Calculated properties

Calculations on CdGaIO$_6$ (#163) with DFT (r2SCAN) yield a m$_e$* (DOS) of 0.32 m₀, a N$_c$ at room temperature of 4.5e+18 per cm³, an energy offset of the second conduction band from the first of 1.34 eV, a hole effective mass of 4.6 m₀, a hole density-of-states effective mass of 13 m₀ and an effective density of states in the valence band at room temperature of 1.2e+21 per cm³.

Calculations on Bi$_3$V$_{16}$O$_{32}$ (#1) with r2SCAN+U yield a magnetization M of 0.45 μB/atom.

With DFT (r2SCAN), we obtain for Y$_2$Co$_2$SiC (#71) an occupation n_2p per C atom of 3.4 and an occupied C 2p band center relative to the Fermi level of -3.90 eV.

With DFT (r2SCAN), we obtain for Hf$_2$NiPt$_5$ (#55) a perceptual lightness L* of 80, a CIELAB a* of 3, a b* coordinate in CIELAB colour space of -2 and a CIELAB chroma C* of 3.